DFT results

Compound	Symmetry	System	Theory	Remark	Result
intermediate in the gas-phase ligand metathesis BBr3 + AlCl3 → BBr2Cl + AlBrCl2	-	singlet, both breaking and forming bonds present	ωB97X-D3(BJ)	-	B–Br distance (bond broken in the reaction) 2.14 Å; Mayer bond order for the boron–bromine bond that undergoes cleavage in the reaction 0.77; Al–Cl distance (bond broken in the reaction) 2.26 Å; Mayer bond order for the aluminum–chlorine bond that undergoes cleavage in the reaction 0.72; B-Cl internuclear distance for the bond formed in going from reactants to products 1.96 Å; Mayer bond order of the B–Cl bond formed in the reaction 0.79
ZrO2, polar orthorhombic phase (Pca21)	-	(011) film, equibiaxial strain +2% (tensile positive)	r2SCAN+rVV10	-	average Bader charge per Zr atom 2.69 e; average Bader charge per O atom -1.35 e
gaseous Rh(CH2CHCH2)3	-	N2 bath gas at 100 Pa, reactant at 10 Pa	unimolecular rate theory on CCSD(T)//PBE0-D3(BJ)	the same calculation in ωB97M-V missed its lab check on main-group rates; faster routes may be missing	log10 k_uni (k_uni in s⁻¹, summed over all one-step decomposition channels) at 100 °C -12.1; log10 k_uni (k_uni in s⁻¹, summed over all one-step decomposition channels) at 200 °C -5.3; log10 k_uni (k_uni in s⁻¹, summed over all one-step decomposition channels) at 300 °C -1.0; log10 k_uni (k_uni in s⁻¹, summed over all one-step decomposition channels) at 400 °C 2.1; thermal decomposition temperature, defined by k = 0.01 s⁻¹ for total one-step unimolecular decomposition 275 °C
HfZrO4	Pc	C on O's site, polar orthorhombic phase, Hf and Zr in alternate (001) planes, charge +2, at a 4-fold site of O, C1 symmetry	RPBE at r2SCAN's lattice	-	mean C–O distance (defect C to 2 O neighbours) 1.490 Å
reaction AlH2(CH3CH(CH3)O)* → AlH(CH3CH(CH3)O)* + H* on Al-terminated γ-TiAl(110)	-	-	RPBE//rev-vdW-DF2	the saddle has no imaginary mode on a rigid slab	activation energy (E_a) relative to the adsorbed reactant state 0.15 eV; E_TS relative to the gas-phase reactant -1.47 eV
XeF2 adsorbed on bare monoclinic HfO2(-111)	-	coverage 0.76 per nm², intact	r2SCAN+rVV10	not checked against measurements; at best metastable, as a reacted form is lower in r2SCAN+rVV10	adsorption energy E_ads (negative = exothermic) -0.98 eV
dissociative ionization of gaseous Co(CO)2 to Co(CO)⁺ + CO + 2e⁻ by electron impact	-	-	CCSD(T)//ωB97X-D3(BJ)	not checked against measurements; a large triples correction	thermochemical threshold at 0 K 8.88 eV
gas-phase ion-pair formation e⁻ + CH2NMe2 → MeN=CH2⁺ + CH3⁻ + e⁻	-	parent molecule: dimethylaminomethyl radical	ωB97M-V//ωB97X-D3(BJ)	not checked against measurements	thermochemical threshold at 0 K 9.81 eV
gaseous Si8H8O12 (SMILES O1[SiH]2O[SiH]3O[SiH]4O[SiH]1O[SiH]1O[SiH](O2)O[SiH](O3)O[SiH](O4)O1)	-	from the crystal with space group R-3, 1 formula unit per primitive cell	rev-vdW-DF2	-	total dipole moment 0.00 D; lowest ω_harm 15 cm^-1; average length of the Si–O bonds 1.636 Å
α-Al2O3	-	Mo atom occupying an Al lattice site	HSE06 hybrid DFT	-	nearest-neighbor Mo-O distance (charge state -3) 2.17 Å; displacement of Mo from the lattice site in charge state -3 0.05 Å
diamond cubic Si	Fd-3m	B on Si's site next to interstitial Fe, charge 0, spin 3/2, about C3v symmetry, nucleus: Si with 4 Si at 2.36 to 2.47 Å and 1 Fe at 2.41 Å, 2.41 Å from the atom with the most spin, mean of 3 alike	HSE06 hybrid DFT	the isotropic part lacks core polarization	isotropic hyperfine interaction with the ²⁹Si nucleus -3.96 MHz; anisotropic part b of the silicon-29 hyperfine interaction (where A∥ = a + 2b) -1.48 MHz
low-density amorphous InGaZnO4 (4.75 g/cm³)	-	Ga atom (neighbours O at 1.81, 1.82 and 1.92 Å; H at 1.65 Å; nearest metal In at 3.14 Å; 1.65 Å from the defect) at an O vacancy holding one H (charge +1; as H on metal; the missing O was bonded to 2 In and 1 Ga; nearest metals Ga at 1.7 Å, In at 2.0 Å, In at 2.4 Å, Ga at 3.3 Å and Zn at 3.8 Å)	LAK ΔSCF on r2SCAN geometries	not checked against measurements; a learned potential made the glass; without the cell's charged background, about 0.2 eV higher per unit of positive charge	E_B(Ga 2p) − ⟨E_B(Ga 2p, defect-free film)⟩ 0.44 eV